Calculated properties

NiAu4Zn3 (space group P4/mmm), (1 1 0) facet, 4.4 Å thick by r2SCAN meta-GGA -> mean NN distance 2.621 angstrom, film thickness measured between the outermost atomic centers 2.551 angstrom, minimum atomic pair distance r_min 2.563 angstrom
Sr3CoZnO6 (space group R-3c), substitutional aluminum on the zinc site (Al(Zn)), 1-in-4 replacement by r2SCAN meta-GGA -> lattice constant a 9.512 angstrom, lattice parameter c 10.70 angstrom, average bond length at the dopant site (6 nearest neighbors) 1.984 angstrom, relative variation of the volume per atom -0.790 %
KSn2S4 (space group Cm) by HSE06 hybrid DFT -> average S nearest-neighbor distance 2.382 angstrom
Pt2Zn4AlSi (space group P-6m2), (11-20) facet, 4.2 Å thick by BLYP -> average DOS within approximately ±0.2 eV of the Fermi level 0.418 states/eV per atom